r2SCAN ΔSCF predicts that the O atom (of those within 4 Å) whose 1s level changes most at an O vacancy holding one H (charge -1; with two electrons trapped on metals) in amorphous InGaZnO4 (remark: not checked against measurements; a learned potential made the glass; most sites may ionize in a larger cell; some sites aren't minima in HSE06; some sites include a lasting rearrangement of the glass; most sites are probably less stable than at charge +1) has a dispersion (1 s.d.) of oxygen 1s core-level shifts among 66 sites of 0.46 eV. r2SCAN molecular dynamics predicts that the recoil ejection of SiO from the surface of β-Si3N4 (10-10) slab, initially bare and then modified by exchanging 2 N for 3 O (6.0 per nm²) (outward normal recoil on the SiO moiety as a whole, bridging ligands shared with neighbours included, surface coordination 3 Si-O/1 O-Si, Si 2.42 Å down from the highest atom, 1.32 nm² surface cell, 0 K, 29.02 eV, one trajectory) has a Δz(SiO, t = 47.76 fs) of 3.51 Å, a Δz(SiO, t = 63.71 fs) of 4.03 Å, a Δz(SiO, t = 87.63 fs) of 4.50 Å and a Δz(SiO, t = 124.79 fs) of 5.00 Å. r²SCAN gives an O atom (bonded to 3 In and 1 Ga; to 2 In and 1 Ga without the defect; 3.14 Å from the defect) at an O vacancy holding two H (charge 0; as two H on metals; the missing O was bonded to 2 In and 2 Ga; nearest metals Ga at 2.2 Å, Ga at 2.2 Å, In at 2.3 Å, In at 2.8 Å and In at 3.4 Å) in a-InGaO (In:Ga = 1:1) (remark: not checked against measurements; a learned potential made the glass; with the core hole its sign may differ) an initial-state O 1s binding energy relative to the average for oxygen in the defect-free film of 0.06 eV and an initial-state O 1s core-level binding energy shift relative to the same atom in the defect-free structure of 0.28 eV. r2SCAN + transition-state theory with a kT/h prefactor predicts that an O-site vacancy near the SiO2 (nitrided)/SiC (4H, polar faces) interface (2.1 Å into the amorphous SiO2 from interface 1, the Si face, (0001), of 4H-SiC against nitrided SiO2, total charge 0, reaction: Si-Si + H2O → Si-OH + H-Si) (remark: one path at one site in one model; not checked against measurements) has a log10 of the zero-point-energy-corrected forward reaction frequency in Hz (s⁻¹) at 125 °C of 4.5, a log10 of the zero-point-energy-corrected forward reaction frequency in Hz (s⁻¹) at 400 °C of 8.1, a log10(k_reverse [s⁻¹]) at 125 °C, incl. ZPE of -20.2 and a log10(k_reverse [s⁻¹]) at 400 °C, incl. ZPE of -6.5. r2SCAN+rVV10 gives the reaction SbH3(g) → SbH2* + H* (dissociative adsorption; SbH2 goes to the Ga atom and H to the Sb atom) at two bonded surface atoms (bare Ga and bare Sb) on clean GaSb(110) (1.58 nm² cell) a qB(reacting Ga, TS) of 0.38 e and a qB(reacting H, TS) of -0.29 e. r²SCAN predicts that the hydrogen-hydrogen pair (H_i–H_i) in zircon (ZrSiO4) (charge 0, C2 symmetry, atom: the other of the defect's two H, with 1 H and 1 Zr as neighbours) has a largest wavenumber from the one-atom partial Hessian (rest of the lattice frozen) of 3171 cm-1, an Einstein-oscillator wavenumber ν̃_E for one atom vibrating along its second-stiffest axis in an otherwise rigid lattice of 995 cm-1 and a single-atom vibrational frequency in the softest direction with all other atoms frozen of 791 cm-1. LAK on r2SCAN geometries predicts that an O atom (bonded to 2 Ga and 1 Zn at 1.81 to 1.92 Å) in a-GaZnO (Ga:Zn = 2:1) (undefected host, quenched structure no. 7) (remark: such values missed their lab check; a learned potential made the glass) has a NQCC C_Q for ¹⁷O of 5.52 MHz. ωB97M-V/SMD//B3LYP-D4 gives the first intermediate in the aqueous cleavage of the Si-Si bond of SiH2-SiH2 in the ring SiH2(SiH2)5 (a cluster model of amorphous silicon) by OH⁻ (3 further explicit waters, etchant at 1 mol/L, associative path; at this point: adduct) an IAO charge on the leaving Si of 0.01 e.